Simulation summary

[DFT-r2SCAN] Th₃Si₂ in P4/mbm, No. 127, (110) surface: surface formation energy = 1.54 J m-2
[DFT-r2SCAN] BePtSi in Pnma, No. 62, (110) surface (remark: perhaps lowered by a distortion): surface formation energy = 1.00 J m-2
[DFT-r2SCAN] IrFeCaSi₂ in I4̄m2, No. 119, (001) surface, no spin: surface formation energy = 1.27 J m-2
[r2SCAN+rVV10] AlLa₃ in Pm3̄m, No. 221, (100) surface: surface formation energy = 0.98 J m-2